Simulation summary

When 69.5Ta2O5·30.5TiO2 glass is calculated with r2SCAN+rVV10 (remark: a learned potential made the glass), the average Z*(O) is -2.52 e, the average Z*(Ta) is 6.28 e and the average Z*(Ti) is 5.16 e. When 61.3Al2O3·38.7MgO glass is calculated with r2SCAN+rVV10 (remark: a learned potential made the glass), the average Z*(Al) is 2.68 e, the average Z*(Mg) is 2.02 e and the average Z*(O) is -1.82 e. When 65.4Bi2O3·13.1Nb2O5·8.4Ta2O5·13.1TiO2 glass is calculated with r2SCAN+rVV10 (remark: a learned potential made the glass), the average Z*(Bi) is 4.24 e, the average Z*(Nb) is 5.85 e, the average Z*(O) is -2.63 e, the average Z*(Ta) is 6.13 e and the average Z*(Ti) is 4.49 e. When 39.9Ta2O5·60.1ZrO2 glass is calculated with r2SCAN+rVV10 (remark: a learned potential made the glass), the average Z*(O) is -2.54 e, the average Z*(Ta) is 6.07 e and the average Z*(Zr) is 5.45 e. We ran r2SCAN+rVV10 on 29.9Al2O3·29.9PbO·20.8GeO2·19.5ZrO2 glass (remark: a learned potential made the glass) and found that its average Z*(Al) is 2.80 e, its average Z*(Ge) is 3.33 e, its average Z*(O) is -2.09 e, its average Z*(Pb) is 2.95 e and its average Z*(Zr) is 4.69 e. When amorphous Si64Mg36 oxide is calculated with r2SCAN+rVV10 (remark: a learned potential made the glass), the average Z*(Mg) is 2.03 e, the average Z*(O) is -1.66 e and the average Z*(Si) is 3.11 e. When 63ZrO2·23SiO2·14BaO glass is calculated with r2SCAN+rVV10 (remark: a learned potential made the glass), the average Z*(Ba) is 2.82 e, the average Z*(O) is -2.30 e, the average Z*(Si) is 3.50 e and the average Z*(Zr) is 4.85 e. We ran r2SCAN+rVV10 on 24.2Al2O3·38.5SiO2·26.1HfO2·11.2ZrO2 glass (remark: a learned potential made the glass) and found that its average Z*(Al) is 2.87 e, its average Z*(Hf) is 4.60 e, its average Z*(O) is -1.97 e, its average Z*(Si) is 3.37 e and its average Z*(Zr) is 4.60 e. When amorphous Al53Si29B18 oxide is calculated with r2SCAN+rVV10 (remark: a learned potential made the glass), the average Z*(Al) is 2.74 e, the average Z*(B) is 2.23 e, the average Z*(O) is -1.68 e and the average Z*(Si) is 3.15 e. When Si0.67Zr0.24B0.09O1.521N0.29 glass is calculated with r2SCAN+rVV10 (remark: a learned potential made the glass), the average Z*(B) is 2.21 e, the average Z*(N) is -2.20 e, the average Z*(O) is -1.91 e, the average Z*(Si) is 3.38 e and the average Z*(Zr) is 4.49 e. When Ge24Si16Sb15Te45 glass is calculated with r2SCAN+rVV10 (remark: a learned potential made the glass), the average Z*(Ge) is 1.41 e, the average Z*(Sb) is 1.35 e, the average Z*(Si) is 1.09 e and the average Z*(Te) is -1.63 e. We ran r2SCAN+rVV10 on 51.3ZnO·25.6GeO2·20.5WO3·2.6Al2O3 glass (remark: a learned potential made the glass) and found that its average Z*(Al) is 3.09 e, its average Z*(Ge) is 3.39 e, its average Z*(O) is -1.83 e, its average Z*(W) is 4.81 e and its average Z*(Zn) is 2.24 e. When amorphous Ti69Nb20Si6La5 oxide is calculated with r2SCAN+rVV10 (remark: a learned potential made the glass), the average Z*(La) is 4.54 e, the average Z*(Nb) is 6.23 e, the average Z*(O) is -2.57 e, the average Z*(Si) is 4.13 e and the average Z*(Ti) is 5.20 e. We ran r2SCAN+rVV10 on 57.8HfO2·35.3SiO2·7Al2O3 glass (remark: a learned potential made the glass) and found that its average Z*(Al) is 2.89 e, its average Z*(Hf) is 4.66 e, its average Z*(O) is -2.08 e and its average Z*(Si) is 3.43 e. When amorphous Zn40Al31Ga29 oxide is calculated with r2SCAN+rVV10 (remark: a learned potential made the glass), the average Z*(Al) is 2.72 e, the average Z*(Ga) is 2.84 e, the average Z*(O) is -1.92 e and the average Z*(Zn) is 2.07 e. When Ag7Ge26Te22Se45 glass is calculated with r2SCAN+rVV10 (remark: a learned potential made the glass), the average Z*(Ag) is 0.90 e, the average Z*(Ge) is 2.37 e, the average Z*(Se) is -1.49 e and the average Z*(Te) is -0.06 e.